1. initially bare rutile SnO2(110), after adsorbing 7.0 HF per nm², 1.29 nm² cell: r2SCAN+rVV10 (remark: from a provisional projection; sensitive to the slab's thickness) bond-averaged F-Sn ICOHP for added F atoms with Sn coordination number 1 -5.12 eV, mean fluorine–tin bond order (ICOBI) for added fluorine bound to 1 Sn 0.48